DFT results

crystal  system  functional  remark  smallest bond length between F of the adsorbate and Ir of the surface [Å]
fluorine adatom on CO-precovered iridium (211) (7.3 × 10¹⁴ CO per cm²)  periodic surface cell of 1.09 square nanometres  rev-vdW-DF2  the layer rearranges into a lower form than its reference  1.95